bilayer CdI₂ (parallel, AbC BcA stacking), stacking written from the bottom layer up, anion sites capitalized | rev-vdW-DF2 (remark: not checked against measurements) | interlayer shear mode of rigid layers: 11.3 cm-1 | interlayer breathing mode of rigid layers: 22.4 cm-1
bilayer of BiTeI (I-Bi-Te from the bottom) on BiTeI (Te-Bi-I from the bottom) in AbC AbC stacking, stacking written from the bottom layer up, anion sites capitalized | rev-vdW-DF2 (remark: not checked against measurements) | interlayer shear mode of rigid layers: 10.8 cm-1 | interlayer breathing mode of rigid layers: 20.9 cm-1